Calculated properties

| crystal | symmetry | case | method | remark | result |
|---|---|---|---|---|---|
| Sc,P co-doped antipolar orthorhombic Pbca Hf0.5Zr0.5O2 with 3.12% Sc and 3.12% P on the cation sites | - | no applied stress, one SQS realization with cell contents Hf15Zr15ScPO64 | GGA-PBEsol | not checked against measurements | energy relative to the polar Pca21 phase -1.8 meV per formula unit |
| magnesium-doped wurtzite ZnS (16.7% of cation sites) | - | fully relaxed, one Zn40Mg8S48 SQS, lowest unconstrained polarization switching pathway found for 48 f.u. | HSE06 on r2SCAN+rVV10 geometries | - | calculated band gap (at the transition state) 3.55 eV |
| C dangling bond on a top-layer C_Si antisite back-bonded to three C atoms near the polar-face SiO2/4H-SiC interface (model 4) | - | 0.9 Å into the 4H-SiC from interface 1, the Si face, (0001), of 4H-SiC against SiO2, total charge -1, reaction: C-H → bare C + H in a nearby bond | r²SCAN | one path at one site in one model; the bonds that change differ from those named; the products have a lower arrangement; the same calculation in HSE06 missed its lab check | reverse barrier 1.21 eV |
| thermal ALD of TaSi2 on Si-terminated TaSi2(10-12) from TaH3Cp2, then SiH3N(CH3)2 | - | doses: 10 Pa for 2 s then 100 Pa for 10 s, with 5 s purges | a mean-field microkinetic model on optB88-vdW//rev-vdW-DF2 (worse than guessing on published processes) | this model missed its lab check; the model has no sink for the precursor's carbon, so any that stays limits growth; saturation is unsure, as dense layers rebuild the surface; no growth of TaSi2, with solid SiC favoured; that may be false, as this functional puts deposition too far uphill | net Si growth per cycle (100 °C) 0.00 atoms/nm²; net Ta growth per cycle (100 °C) 0.00 atoms/nm²; net Si growth per cycle (200 °C) 0.00 atoms/nm²; net Ta growth per cycle (200 °C) 0.00 atoms/nm²; net Si growth per cycle (300 °C) 0.00 atoms/nm²; net Ta growth per cycle (300 °C) 0.00 atoms/nm² |
| reaction Ir(EtCp)(chd)* → Ir(cyclo[C(CHCH3)CHCHCHCH])(chd)* + H* on Ir(211) precovered with 7.7 CO per nm² | - | 1.82 nm² cell, chd: 1,3-cyclohexadiene | optB88-vdW//rev-vdW-DF2 | the same calculation in rev-vdW-DF2 missed its lab check on clean surfaces' barriers; the barrier may be far too high, as the path may not begin at the reactant's lowest pose; the clean surface's value is doubtful; it binds differently on the clean surface | energy of the transition state less that on the clean surface, both relative to the gas 3.78 eV |
| clean W(110) surface after addition of 1.2 H/nm² | - | recoil ejection of H from the surface, PKA: outermost H with 3 H–W bonds to the surface, direction: outward normal, cell: 0.85 nm², temperature: 0 K | r²SCAN | this method missed its lab check on differences between elements' cohesive energies | frozen-atom removal energy (to take neutral H far away with every atom frozen) 3.16 eV |
| Ru(10-10) with 1.1 F per nm² on its terrace | - | etch step *RuF4 + *F → RuF5(g) (the Ru is an adatom, and takes F from the terrace), 0.92 nm² cell | r2SCAN+rVV10 | its electronic state is in doubt; other bonds change too; r2SCAN+rVV10's magnetism here may be an artefact | zero-point correction to the activation barrier (from the start of the path) -0.02 eV |
| diamond cubic silicon | - | Zn_Si–Ni_i center, charge -1, spin 1/2, about Cs symmetry, nucleus: Ni with 5 Si at 2.30 to 2.34 Å and 1 Zn at 2.38 Å, part of the defect and with the most spin | r2SCAN on HSE06 geometries | transition-metal guests' couplings missed their lab check; the orbital term is left out, and may be large | axial ⁶¹Ni hyperfine coupling b (A∥ = a + 2b) 21.9 MHz |
| Al3Ti | I4/mmm | randomly placed Ti atoms on Al sites, D022 structure, 12.0 per 100 lattice sites, or 16% of the Al sites, begun with parallel moments | r2SCAN on PBEsol geometries | from only two cells; this functional tends to overestimate metals' moments; relaxed without spin | density of states at the Fermi level 0.56 states/(eV atom) |
| substitutional Cl on a Sc site at the metastable Al3Sc(111)/N-terminated wurtzite AlN(000-1) coincidence interface | - | one solute per 1.16 nm² of interface, lattice-matched at 4:13 surface cells with a 13.9° twist, mismatch strain of 3.2% and 3.2% taken up by AlN | RPBE | not checked against measurements; an idealized interface, with no sites tried inside the AlN; the clean interface may be only metastable; the solute relaxes over 1 Å off that site | segregation energy from a substitutional site in bulk Al3Sc (negative if bound) (most stable site) -3.08 eV |
| rhombohedral yttrium oxyfluoride | - | C_i center | DD-RSH-CAM | a lower state may be missing; the host's gap may be too wide; this method missed its lab check | transition level above valence band (-2/-4) 7.04 eV; transition level below conduction band (-2/-4) 1.48 eV |
| tetragonal rutile tin dioxide | - | Co_Sn center, overall spin moment 2 μB when the defect charge is +1, 1 μB when it is 0 | HISS + one-dimensional multiphonon theory with HSE06 coupling | the spin is unsure; a lower electronic state was found; other routes probably dominate; such values missed their lab check badly, and real capture can be far faster | direct multiphonon capture cross-section at 300 K (hole capture at charge 0) 1.3e-17 cm² |
| H2 adsorbed on the O-precovered (12.1 nm⁻²), Si-terminated (112) surface of tetragonal WSi2 | - | surface cell area 1.24 nm² | optB88-vdW//rev-vdW-DF2 | the same calculation in rev-vdW-DF2 missed its lab check on clean surfaces; the surface itself rearranges; may include a further rebuilding of the surface | adsorption energy (negative if bound) -0.12 eV; change in adsorption energy from the clean surface (positive if weaker) -0.04 eV |
| amorphous multicomponent oxide with In, Ga and Zn cations in a mole ratio of 2:3:1 | - | O atom (bonded to 2 Ga and 1 Zn; 2.73 Å from the defect) at an O vacancy (charge 0; the missing O was bonded to 1 In and 2 Ga; nearest metals Ga at 1.7 Å, Ga at 1.8 Å, In at 2.6 Å, In at 3.2 Å and Zn at 3.5 Å) | HSE06 on r2SCAN geometries | such values missed their lab check; a learned potential made the glass | quadrupole coupling C_Q of ¹⁷O 5.53 MHz |
| amorphous InGaZnO4 with 6.9 OH per nm² | - | band of the bend of OH bonded to Ga (one mode per cell) at the reacting site before the step O-Si(SiCl3)Cl2* + H2O → O-Si(SiCl3)Cl(OH)* + HCl (earlier: Si2Cl6 binds at O-H and loses Cl as HCl; SiCl3 = trichlorosilyl), 1.2 nm² cell | rev-vdW-DF2 | such values missed their lab check in r2SCAN+rVV10; one small patch, and a learned potential made the glass | harmonic wavenumber 848 cm-1 |
| dissociation of adsorbed MoOF4 into adsorbed MoF4 and O on B-precovered Mo(110) (23.2 B atoms per nm²) | - | surface cell area 1.12 nm² | rev-vdW-DF2 | DFT didn't follow the whole path | Mo-O distance in the transition state (breaking bond) 2.85 Å; magnitude of the transition state's imaginary frequency (rigid slab) 54 cm-1; net Bader charge on the adsorbate in the transition state -1.10 e |